C₉H₈BrN₃O [P1̄, no. 2] by r²SCAN+rVV10 => C–H nearest-neighbor distance 1.08 Å, nearest-neighbour N–N distance 1.14 Å, C–O nearest-neighbor distance 1.22 Å, nearest-neighbour C–C distance 1.38 Å, C–Br nearest-neighbor distance 1.89 Å
MgCu₄As₂ [P4₂/mnm, no. 136] by r²SCAN => absorption cross section per particle volume (C_abs/V) for a small sphere immersed in water, 400 to 700 nm 11 μm²/μm³, absorption cross section per particle volume (C_abs/V) for a small sphere immersed in water, 700 to 1350 nm 4.2 μm²/μm³